wurtzite gallium mononitride, complex formed by iron replacing gallium and a nitrogen interstitial, charge -1, spin 3/2, about Cs symmetry, nucleus: Ga with 5 N at 1.92 to 2.03 Å, 3.17 Å from the atom with the most spin by r²SCAN on HSE06 geometries (remark: the isotropic part lacks core polarization; in a test radical the isotropic part was over 25% off the all-electron value) -> ⁶⁹Ga isotropic hyperfine coupling 8.61 MHz, Ga-69 dipolar hyperfine constant A_dip (A∥ = A_iso + 2A_dip) 0.90 MHz
beta-Ga2O3 in C2/m, In on Ga's site next to Mg on Ga's site, charge 0, spin 1/2, on the Ga site with 6 O at a mean 2.00 Å and the Ga site with 6 O at a mean 2.00 Å, about C1 symmetry, nucleus: Ga with 4 O at 1.81 to 1.91 Å, 1.91 Å from the atom with the most spin by r²SCAN on HSE06 geometries (remark: the isotropic part lacks core polarization; in a test radical the isotropic part was over 25% off the all-electron value) -> ⁶⁹Ga isotropic hyperfine coupling -77.1 MHz, Ga-69 dipolar hyperfine constant A_dip (A∥ = A_iso + 2A_dip) 1.96 MHz